Simulation summary

dielectric-dependent r²SCAN hybrid on r²SCAN geometries gives Bi on As's site at the As core of the 90° Shockley partial in GaAs (F-43m) (Burgers vector 1/6⟨112⟩, line along ⟨110⟩, glide plane (111), core structure: glide set, with the double-period reconstruction, one defect per 16.0 Å of line) (remark: the same calculation in r2SCAN missed its lab check in Si) a segregation energy to the dislocation for charge state 0, sign chosen so that positive means attraction of 0.53 eV.
r2SCAN meta-GGA gives perfect 60° dislocation with an interstitial V at its core, in elemental silicon (Fd-3m, no. 227) (Burgers vector 1/2⟨110⟩, line along ⟨110⟩, glide plane (111), core structure: glide set, with a 5/7 ring and its core atoms paired along the line, one defect per 15.4 Å of line) (remark: this method missed its lab check) an Eb to the dislocation (Eb > 0 attractive), EF − E_VBM = 0.21 eV of 0.47 eV and an Eb to the dislocation (Eb > 0 attractive), EF − E_VBM = 0.34 eV of 0.47 eV.
HSE06 on r²SCAN geometries gives substitutional S on the C site at the Si-core 30° Shockley partial in carborundum (F-43m, no. 216) (Burgers vector 1/6⟨112⟩, line along ⟨110⟩, glide plane (111), core structure: glide set, with its core atoms paired along the line, one defect per 12.3 Å of line) (remark: the same calculation in r2SCAN missed its lab check in Si) an Eb to the dislocation (Eb > 0 attractive), EF − E_VBM = 0.77 eV of 0.79 eV and an Eb to the dislocation (Eb > 0 attractive), EF − E_VBM = 2.23 eV of 0.90 eV.